Computed values

r2SCAN+SOC run on Au12AgIn3 (space group Amm2), neutral Ag-on-In antisite (site 1 of 2), 32-atom cell finished: mean density of states in a window of roughly ±0.4 eV centred on EF = 0.301 states/eV per atom
r2SCAN+rVV10 run on Nb3WSeTe7 (space group Cm), As_Se center, 1 in 4 (remark: doubtful: the cells may differ in a second way, such as a distortion that only some of them made, so their differences needn't come from the stated change) finished: mean density of states in a window of roughly ±0.4 eV centred on EF = 0.590 states/eV per atom
HSE06 run on MgMo2Si2 (space group P4/mbm) finished: mean density of states in a window of roughly ±0.4 eV centred on EF = 0.084 states/eV per atom
HSE12s run on Ru2Co (space group P-3m1) finished: mean density of states in a window of roughly ±0.4 eV centred on EF = 0.573 states/eV per atom, spin polarization P close to the Fermi level = -13.17 %, highest spin moment of any atom = 2.508 μB
r2SCAN run on InAl2C (space group P6_3/mmc), Zn_In center, 1 in 8 finished: mean density of states in a window of roughly ±0.4 eV centred on EF = 0.168 states/eV per atom
optPBE-vdW run on χ-WCo3, Li_Co center, 1 in 18 finished: mean density of states in a window of roughly ±0.4 eV centred on EF = 0.836 states/eV per atom, spin polarization P close to the Fermi level = -4.10 %, net magnetic moment of the simulation cell (spin only) = 3.021 μB, highest spin moment of any atom = 0.351 μB
HSE06 run on Hf4SiN3 (space group P6_3/mmc) finished: mean density of states in a window of roughly ±0.4 eV centred on EF = 0.311 states/eV per atom
rMS-RPBEl run on Fr2NbF6 (space group P-3m1), neutral Fr_i center, 27-atom cell finished: mean density of states in a window of roughly ±0.4 eV centred on EF = 0.594 states/eV per atom
optB88-vdW run on ZrVB4 (space group P6/mmm) finished: mean density of states in a window of roughly ±0.4 eV centred on EF = 0.347 states/eV per atom
rMS-RPBEl run on SrIrIn4 (space group Pmma) finished: mean density of states in a window of roughly ±0.4 eV centred on EF = 0.293 states/eV per atom
PBEsol run on Sr2MgIn7 (space group P-4m2) finished: mean density of states in a window of roughly ±0.4 eV centred on EF = 0.303 states/eV per atom
WC run on ScAgZnAl (space group F-43m) finished: mean density of states in a window of roughly ±0.4 eV centred on EF = 0.323 states/eV per atom
LDA run on Mg4Pd3 (space group R-3), neutral V_Pd center, 28-atom cell (remark: doubtful) finished: mean density of states in a window of roughly ±0.4 eV centred on EF = 0.392 states/eV per atom
LDA run on VRuCoSi3 (space group R3m), Cu_Ru center, 1 in 4 finished: mean density of states in a window of roughly ±0.4 eV centred on EF = 0.593 states/eV per atom
mBEEF run on Ti3Rh2Cu2Al (space group Pmm2) finished: mean density of states in a window of roughly ±0.4 eV centred on EF = 0.844 states/eV per atom
HISS run on ScCu6O8 (space group Fm-3m), neutral Sc_i center, 30-atom cell finished: mean density of states in a window of roughly ±0.4 eV centred on EF = 0.326 states/eV per atom
HISS run on Ni5ZnP (space group P4/mmm) finished: mean density of states in a window of roughly ±0.4 eV centred on EF = 0.451 states/eV per atom
r2SCAN+SOC run on Ba2CaAu (space group R3m) finished: mean density of states in a window of roughly ±0.4 eV centred on EF = 1.047 states/eV per atom
rev-vdW-DF2 run on TaNb (space group Fd-3m), Hf substituting for Nb, 1 in 16 finished: mean density of states in a window of roughly ±0.4 eV centred on EF = 1.416 states/eV per atom
HSE06 run on Ba4Ge2O (space group P2_1/m), Pb_Ge center (site 1 of 2), 1 in 8 finished: mean density of states in a window of roughly ±0.4 eV centred on EF = 0.204 states/eV per atom
SOGGA run on In4Ga3Te6Se (space group P-1) finished: mean density of states in a window of roughly ±0.4 eV centred on EF = 0.434 states/eV per atom
r2SCAN run on Ta2AlC MAX phase (space group P6_3/mmc), Pb_Ta center, 1 in 16 finished: mean density of states in a window of roughly ±0.4 eV centred on EF = 0.327 states/eV per atom
r2SCAN run on Co2AsTe2, Sn substituting for As in a sheet, 1 in 7 finished: mean density of states in a window of roughly ±0.4 eV centred on EF = 0.484 states/eV per atom
PBEsol run on MnRh4CuGa2 (space group P4/mmm), neutral Cu_Mn center, 32-atom cell (remark: not the ground state) finished: mean density of states in a window of roughly ±0.4 eV centred on EF = 0.756 states/eV per atom, spin polarization P close to the Fermi level = 23.13 %, net magnetic moment of the simulation cell (spin only) = 11.07 μB, highest spin moment of any atom = 3.369 μB
TM run on La2Pt3Sn (space group P6_3/mmc) finished: mean density of states in a window of roughly ±0.4 eV centred on EF = 0.707 states/eV per atom
r2SCAN run on MgPd6Ag5 (space group Cmmm) finished: mean density of states in a window of roughly ±0.4 eV centred on EF = 0.405 states/eV per atom
MS-PBEl run on θ-Al2Cu (space group I4/mcm) finished: mean density of states in a window of roughly ±0.4 eV centred on EF = 0.333 states/eV per atom
r2SCAN run on Ti8Co5Ir3 (space group I4/mmm) finished: mean density of states in a window of roughly ±0.4 eV centred on EF = 0.610 states/eV per atom, spin polarization P close to the Fermi level = 59.47 %, highest spin moment of any atom = 1.572 μB
r2SCAN-L run on La8Rh3Co (space group R-3m) finished: mean density of states in a window of roughly ±0.4 eV centred on EF = 0.994 states/eV per atom
r2SCAN run on Mn4GeS8 (space group R-3m), neutral V_S center (3-fold site), 26-atom cell finished: mean density of states in a window of roughly ±0.4 eV centred on EF = 0.299 states/eV per atom, spin polarization P close to the Fermi level = 85.79 %, net magnetic moment of the simulation cell (spin only) = 30.03 μB, highest spin moment of any atom = 4.212 μB
HSE06 run on ZnIn2 (space group Fm-3m), Cd_In center, 1 in 16 (remark: doubtful) finished: mean density of states in a window of roughly ±0.4 eV centred on EF = 0.313 states/eV per atom
r2SCAN run on MnZnFe4O8 (space group F-43m), Ni_Fe center, 1 in 8 (remark: doubtful: the average over energy may be far from the value at the Fermi level itself, and can even change the other way) finished: mean density of states in a window of roughly ±0.4 eV centred on EF = 0.266 states/eV per atom, spin polarization P close to the Fermi level = 71.22 %